| formula | symmetry | system | theory | remark | ⁹¹Zr isotropic hyperfine coupling constant [MHz] |
|---|---|---|---|---|---|
| monoclinic ZrO2 | P21/c | interstitial Zr, charge +1, spin 1/2, about C1 symmetry, nucleus: Zr with 7 O at 2.13 to 2.29 Å and 1 Zr at 2.76 Å, 2.76 Å from the atom with the most spin | DD-PBE0 on HSE06 geometries | hardly checked against measurements for such a metal; much of the isotropic part may be the PAW potential's error; the isotropic part is numerically unsure by about 3 MHz; the orbital term is left out, and may be large; the isotropic part lacks core polarization | -7.09 |